[HSEsol] (110)-oriented MnFe2CoNi2 surface (P4mm, #99), slab thickness = 3.5 Å: density of states within about 0.2 eV of the Fermi energy = 0.297 states/eV per atom, spin polarization near E_F = -9.20 %, largest local magnetic moment (spin contribution) = 4.164 Bohr magnetons
[r²SCAN+D3(BJ)] (10-11)-oriented AlB2-type yttrium diboride surface (P6/mmm, #191), slab thickness = 20.5 Å: work function φ = 3.20 eV
[r²SCAN+SOC] (11-20)-oriented LaYS2 surface (R-3m, #166), slab thickness = 7.9 Å: density of states within about 0.2 eV of the Fermi energy = 0.584 states/eV per atom
[GGA-PBEsol] InAl5As6 (P-4m2), C substituting for As (site 2 of 3), 1 in 12 (remark: doubtful): total spin moment m_s of the cell = 0.188 Bohr magnetons, largest local magnetic moment (spin contribution) = 0.035 Bohr magnetons
[r²SCAN+D3(BJ)-ATM] La2Ir4CuP3 (P-4m2, #115), Ca-on-La substitution (Ca_La), substitution level 1/6 (remark: doubtful: it includes the strain energy of another functional's geometry): substitution energy E_sub = 0.78 eV
[SG4] Pd8AuIn2 (C2/m) (remark: doubtful: it includes the strain energy of another functional's geometry): E_f = -0.32 eV atom⁻¹
[r²SCAN+D3(BJ)] H6CdI2C2N2O2 (P-1, #2): a = 4.182 Å, b-axis lattice constant = 7.483 Å, unit-cell edge length c = 8.226 Å
[GGA-PBEsol] TiIrCoSi (F-43m, #216) (remark: not the ground state): lowest optical phonon frequency at Γ (imaginary shown as negative) = 172.1 cm-1
[PBEsol+D3(BJ)] (110)-oriented Zn2OSe surface (I-42d, #122), slab thickness = 5.4 Å (remark: doubtful: it includes the strain energy of another functional's geometry): surface energy per unit area = 0.98 J/m2
[vdW-DF-cx] Pd3Ag (P6_3/mmc, #194): theoretical band gap = 0.00 eV
[PET-MAD-S 1.6 (machine-learned potential)] ZrPd2Sb (P63/mmc): atomic volume = 18.7 Å3/atom
[LDA] Sn2PtSe6 (R-3, #148), 2D slab, thickness 1 layer: direction-averaged hole mass m_h (harmonic mean) = 0.676 m_e
[r²SCAN+rVV10] Ti3Ru2Fe (P4/mmm, #123) (remark: doubtful: it includes the strain energy of another functional's geometry): E_f = -0.63 eV atom⁻¹
[r²SCAN+D3(BJ)] (10-10)-oriented Ti6Bi2P surface (P-62m, #189), slab thickness = 6.3 Å: density of states within about 0.2 eV of the Fermi energy = 1.137 states/eV per atom
[r²SCAN0] monoclinic hafnium(IV) oxide: theoretical largest gap near E_F = 6.735 eV, theoretical energy gap between occupied and unoccupied states = 6.735 eV; vs experiment: band gap = 6.0 eV (monoclinic, approximate)
[HSE] Mg3Y3Ir2Zn (P31m), neutral Zn interstitial, 27-atom cell: density of states within about 0.4 eV of the Fermi energy = 0.516 states/eV per atom
[r²SCAN] Hf4NbC5 (I4/m), (100) surface, 3.6 Å film: average distance from each atom to its closest neighbor = 2.152 Å, vertical distance between the film's topmost and bottommost nuclei = 3.160 Å, minimum interatomic distance = 2.132 Å
[HSE] MgCuSb (Pnma, #62), Pd-on-Cu substitution (Pd_Cu), substitution level 1/8: density of states within about 0.4 eV of the Fermi energy = 0.146 states/eV per atom
[MACE-MPA-0 (machine-learned potential)] In2Ga2PSb3 (Amm2, #38): E_f = -0.14 eV atom⁻¹
[r²SCAN] W2Pt4Ni3 (C2/m, #12): atomic volume = 13.7 Å3/atom
[GGA-PBEsol] BaZnTiSe4 (P4/nbm): atomic volume = 28.3 Å3/atom
[LDA] ScSb3Se6 (P1), neutral Se vacancy (site 2 of 6), 30-atom cell, from the pure elements (remark: doubtful: it includes the strain energy of another functional's geometry): defect formation energy = 2.10 eV
[r²SCAN+SOC] IrGe4 (P3_121, #152), Sn-on-Ge substitution (Sn_Ge) (site 2 of 3), substitution level 1/24: density of states within about 0.4 eV of the Fermi energy = 0.210 states/eV per atom
[GGA-PBEsol] Hf4NiPd7Sn4 (P-43m, #215) (remark: doubtful: the cell and its end members may not have kept one structure): formation energy referenced to the Fm-3m phases of HfPd2Sn and HfNi2Sn = 9.269 meV atom⁻¹